First-principles data

Formula & Symmetry & Theory & Result \\
\hline
C$_{14}$H$_{15}$IO$_4$S & P$\bar{1}$, no. 2 & DFT-HSE06 & computed VBM–CBM gap 4.36 eV \\
Pb$_2$PuO$_5$ & C2/m, no. 12 & DFT-r2SCAN & closest Pu–O contact distance 1.89 angstrom; closest Pb–O contact distance 2.28 angstrom \\